PBEsol on HSE06 geometries run on C-type Y₂O₃, Y vacancy complexed with N replacing O (V_Y–N_O), charge -3, spin 1/2, on the Y site with 6 O at a mean 2.28 Å, about C1 symmetry, nucleus: O with 4 Y at 2.23 to 2.43 Å, 2.87 Å from the atom with the most spin finished: a_iso(¹⁷O) = -3.29 MHz, electron–nuclear dipolar coupling constant T for ¹⁷O (A∥ = A_iso + 2T) = -3.84 MHz, nuclear quadrupole coupling constant of ¹⁷O = 0.57 MHz, spin density integrated over the atom's Voronoi cell = 0.024 electrons
r2SCAN+rVV10//rev-vdW-DF2 run on CH₃CH(CH₃)NC(CH₃)N* → CH₃C(CH₃)NC(CH₃)N* + H* on Al-precovered Al/Ni-terminated NiAl(110) (12.8 Al/nm²), 0.94 nm² cell (remark: the same calculation in rev-vdW-DF2 missed its lab check on clean surfaces' barriers; the surface itself rearranges) finished: intrinsic activation energy of the surface step, from the adsorbed reactant = 1.64 eV, activation energy of the reverse reaction from the separately adsorbed products = 0.54 eV, ΔE_a,app (covered − clean), with gas-phase reference states = -0.08 eV
ωB97M-V//ωB97X-D3(BJ) run on gas-phase protolytic ligand exchange SiH₂(N(CH₃)₂)(OH) + H₂O → SiH(N(CH₃)₂)(OH)₂ + H₂ (remark: this method missed its lab check on activation energies) finished: activation enthalpy at 298 K relative to the separated reactants on the singlet surface = 113.5 kJ mol⁻¹
PBE0-D3(BJ)/SMD//B3LYP-D4 run on oxidation of the Ge–Ge bond in the Ge model cluster Ge(OH)₂F-GeH₃ by aqueous H₂O₂, 3 further explicit waters, etchant at 1 mol/L, multistep oxidation (remark: this method missed its lab check) finished: Gibbs energy change ΔG for forming the prereaction complex from the separated reactants at 25 °C = 19.9 kJ mol⁻¹, Gibbs free energy change for forming the intermediate adduct from the separated reactants at 25 °C = 45.5 kJ mol⁻¹, free energy of the second transition state (Ge–O bond forming, Ge–Ge and O–O bonds breaking, hydrogen transfer) with respect to the isolated reactants at 25 °C = 99.0 kJ mol⁻¹, Gibbs free energy of the product complex relative to the separated reactants at 25 °C = -329.9 kJ mol⁻¹
LAK on r2SCAN geometries run on amorphous mixed oxide of indium, gallium and zinc in the atomic proportions 1:2:1, Zn atom (bonded to 4 O; 3.85 Å from the defect) at interstitial H (charge -1; as H on metal; nearest metals Ga at 1.5 Å, Ga at 2.6 Å, Ga at 2.8 Å, Ga at 3.4 Å and Zn at 3.4 Å) (remark: such values missed their lab check; a learned potential made the glass; usually not the lowest form at this charge; includes a lasting rearrangement of the glass) finished: ⁶⁷Zn quadrupolar coupling constant C_Q = 35.8 MHz
PBEsol at r2SCAN's lattice run on HfO₂ (space group Pca2₁), Mg replacing Hf complexed with C replacing O (Mg_Hf–C_O), charge +4, at a 4-fold site of O, C1 symmetry, local vibrational mode: the highest of 4, mainly a stretch of O-C (remark: its lab check passed, but had no case like this) finished: ω_harm = 1467 1/cm
rev-vdW-DF2 run on pristine (111) facet of Ag, ordered monolayer of the amine C8H19N (R-NH2 → RNH2*, R = octyl), 5.56 molecules per nm², 2 per cell (remark: this kind of calculation missed its lab check; not every molecule is bonded to the surface) finished: SAM thickness (uncoated surface's top atom to molecules' top atom, H atoms excluded) = 12.1 Å
transition-state theory with Eckart tunneling on ωB97M-V//ωB97X-D3(BJ) run on vapor-phase ligand metathesis of WOF₄ with Ga(CH₃)₃ giving WO(CH₃)F₃ and Ga(CH₃)₂F (remark: not checked against measurements; a lower saddle may exist) finished: log10 per-collision reaction probability (HPL, 100 °C) = -7.3, log10 per-collision reaction probability (HPL, 200 °C) = -6.9, log10 per-collision reaction probability (HPL, 300 °C) = -6.7, log10 per-collision reaction probability (HPL, 400 °C) = -6.5
DFT (PBEsol) run on Zn substituting for Sc at the Σ5 (310)[001] symmetric tilt grain boundary in L12 Al3Sc, 0.95 solute atoms per nm² (remark: not checked against measurements) finished: most-stable-site segregation energy, bulk Al₃Sc same-site reference, negative when bound = -0.95 eV
HSE06 hybrid DFT run on C (space group Fd-3m), substitutional O (O_C), net spin 1 μB at charge +1 and 0 μB at charge 0 (remark: the spin is unsure; may be a broken-symmetry spin state) finished: generalised configuration coordinate offset ΔQ between the +1 and 0 charge states = 1.57 amu^½ Å, maximum atomic displacement between charge states +1 and 0 = 0.29 Å
r2SCAN on HSE06 geometries run on sapphire (Al₂O₃), Ga replacing Al complexed with Ga replacing Al (Ga_Al–Ga_Al), charge -1, spin 1/2, about C1 symmetry, nucleus: O with 3 Al at 1.81 to 1.92 Å and 1 Ga at 2.00 Å, 2.0 Å from the atom with the most spin (remark: this charge is never the stable one) finished: nuclear quadrupole coupling constant of ¹⁷O = 1.80 MHz, spin density integrated over the atom's Voronoi cell = 0.105 electrons
LAK on r2SCAN geometries run on amorphous mixed oxide of indium, gallium and zinc in the atomic proportions 2:1:2, O atom (neighbours Zn at 2.01 Å (which has 5 O), In at 2.20 Å (6 O), In at 2.21 Å (6 O), In at 2.22 Å (4 O); 2.66 Å from the defect) at an O vacancy holding two H (charge 0; as two H on metals; the missing O was bonded to 3 In and 1 Zn; nearest metals In at 2.0 Å, Zn at 2.1 Å, In at 2.2 Å, In at 2.3 Å and Zn at 3.6 Å) (remark: such values missed their lab check; a learned potential made the glass) finished: ¹⁷O quadrupolar coupling constant C_Q = 2.92 MHz, asymmetry parameter of the nuclear quadrupole interaction = 0.66
r2SCAN+rVV10 run on Sr-site co-substituted SrTiO₃ perovskite (1 Bi + 1 Na, 8-f.u. cell), lowest arrangement found, stress-free, space group P1, pseudocubic axes a ≤ b ≤ c (remark: not checked against measurements; functionals give different space groups) finished: lattice parameter a = 3.871 Å, b = 3.879 Å, lattice parameter c = 3.933 Å, V_cell/Z = 59.06 Å3, mean metal–anion–metal bridging angle between octahedra = 167.6 degrees, greatest deviation of any interaxial angle from 90° = 0.1 degrees
r2SCAN + T-matrix run on AlN, P replacing Al (P_Al), charge -2, P relaxed off the site (remark: not checked against measurements; the defect's scattering is probably a little low; a charged defect's resonance can depend on the cell's size) finished: f_res,min from the phonon scattering phase shifts, sharp or broad resonance = 3.1 THz
r2SCAN+rVV10 run on (101)-oriented α-cristobalite SiO₂ with a single-silanol surface concentration of 4.9 × 10¹⁴ cm⁻², surface O atom (bonded to Si, and to Si of the adsorbate; level with the adsorbate-free surface's top heavy atom) beside the adsorbed product of the step O-SiH(NMe2)2* + O3 → O-SiH(NMe2)(NMeCH2-OOOH)* (earlier: SiH(NMe2)3 binds at O-H and loses NMe2 as HNMe2), coverage 0.61 per nm² (remark: the product may have lower forms) finished: O–Si bond length = 1.61 Å, r(O_surf–Si_ads) = 1.63 Å
G0W0@ωB97X-D3(BJ)//ωB97X-D3(BJ) run on gaseous La(SMe)3, name: tris(methanethiolato)lanthanum (remark: not checked against measurements) finished: binding energy of occupied level 7 counted down from the HOMO, degenerate levels counted once = 23.6 eV, binding energy of occupied level 8 counted down from the HOMO, degenerate levels counted once = 23.9 eV, binding energy of occupied level 9 counted down from the HOMO, degenerate levels counted once = 26.0 eV, binding energy of occupied level 10 counted down from the HOMO, degenerate levels counted once = 26.1 eV